DFT results

At the MACE-MPA-0+D3(BJ) (machine-learned potential) level, RbCdIrBr4Cl2 (C2, monoclinic) (+3.6% biaxial strain in the (100) plane) shows a strain energy of 4.089 meV atom⁻¹ and an average in-plane normal stress (+ tensile, − compressive) of 0.566 GPa.